Computed values

compound  symmetry  system  functional  density of states N(E) averaged over approximately E_F ± 0.4 eV [states/eV per atom]  spin polarization near the Fermi level [%]  largest local spin magnetic moment μ_spin [μB]  elastic strain energy [meV atom⁻¹]  avg. in-plane stress (+ = tension) [GPa]
TiV₂NbO₈ (titanium vanadium niobium oxide)  C2/m, no. 12  +2.4% biaxial strain in the (010) plane  GGA-PBE  0.458  89.02  1.356  12.34  7.726